According to r2SCAN+U+rVV10, monoclinic KHgMnBr5 (space group C2/c) has an enthalpy of formation of -1.12 eV per atom.
According to r2SCAN+U, trigonal LiSrVF6 (space group P-31c) has an enthalpy of formation of -3.56 eV per atom.
According to DFT-r2SCAN, orthorhombic Sr3Ag4Ga4 (space group Immm) has an enthalpy of formation of -0.37 eV per atom.
According to DFT-r2SCAN, ZrAg2 (space group I4/mmm) has an enthalpy of formation of -0.04 eV per atom.
According to DFT-r2SCAN, orthorhombic Hf6Fe5Zn (space group Immm) has an enthalpy of formation of -0.13 eV per atom.
According to r2SCAN+rVV10, monoclinic Bi3O4F (space group C2/m) has an enthalpy of formation of -1.49 eV per atom.
At the r2SCAN+rVV10 level, monoclinic Tl2CuPaSe4 (space group P2/m) shows an enthalpy of formation of -0.82 eV per atom.
According to DFT-r2SCAN, hexagonal Ti4N3S (space group P6_3/mmc) has an enthalpy of formation of -1.82 eV per atom.
At the DFT-r2SCAN level, orthorhombic Au4InGaSn2 (space group Imma) shows an enthalpy of formation of -0.12 eV per atom.
According to DFT-r2SCAN, RhZn7 (space group Fm-3m) has an enthalpy of formation of -0.18 eV per atom.
According to r2SCAN+rVV10, SrZn3As3 (space group P63/m) has an enthalpy of formation of -0.50 eV per atom.
According to DFT-r2SCAN, rhombohedral Gd2Co17 has an enthalpy of formation of -0.06 eV per atom.
According to DFT-r2SCAN, triclinic KHgPd2F8 (space group P-1) has an enthalpy of formation of -1.74 eV per atom.
According to r2SCAN+rVV10, monoclinic C14H17NO5 (space group P2_1) has an enthalpy of formation of -0.24 eV per atom.
In experiments on CdSe (hexagonal, P63mc), the formation enthalpy is -144.8 kJ/mol, or -0.7504 eV/atom (298 K). According to r2SCAN+rVV10, cubic CdSe (cadmium selenide) (space group Pm-3n) has an enthalpy of formation of -0.59 eV per atom.
At the DFT-r2SCAN level, rhombohedral EuMo6Se8 (space group R-3) shows an enthalpy of formation of -0.85 eV per atom.